Q: What does WC give for a neutral lead-on-selenium antisite defect (site 2 of 3) in triclinic Pb₂SeTe (P1) (24 atoms per supercell) (remark: doubtful: the moment doesn't fit the electron count, so bands are partly filled on this k-mesh)?
A: The net μ_spin per cell is 0.764 Bohr magnetons and the highest spin magnetic moment among all atomic sites is 0.078 Bohr magnetons.

Task: estimate the DFT-PBEsol result for selenium-site phosphorus (site 2 of 4) in trigonal Hg₃Cd₃S₂Se₄ (P3m1) (substitution level 1/12) (remark: doubtful: the moment doesn't fit the electron count, so bands are partly filled on this k-mesh).
Answer: net μ_spin per cell 0.556 Bohr magnetons and highest spin magnetic moment among all atomic sites 0.061 Bohr magnetons